* MgIn2Se4 (magnesium indium selenide) [I-4]: r2SCAN meta-GGA density 4.684 g/cm³, mean nearest-neighbor separation 2.593 Å, cell length a 5.888 Å, length of lattice vector c 11.65 Å, ⟨dNN⟩ (In site, 4-fold coordination) 2.605 Å
* Na4AgCl5 [R-3m]: HSE06 hybrid DFT cell volume per atom 22.5 A^3/atom
* BaGa [R-3m], +3% uniaxial strain along [11-20]: DFT-LDA total energy per atom referenced to zero strain 4.245 meV/atom, σ_uniaxial (tensile > 0) 1.457 GPa
* CdGeTeO6 [P312]: DFT-LDA mean clamped-ion dielectric constant 4.108, polarization-averaged long-wavelength refractive index 2.027, ne − no -0.140